Simulation summary

B at the bcc Mo Σ3(110) twist grain boundary, Γ = 1/0.84 atoms/nm²
functional: GGA-PBEsol
remark: the same calculation in r2SCAN missed its lab check
minimum segregation energy over all sites, relative to an interstitial site in bulk Mo (negative if bound): -1.24 eV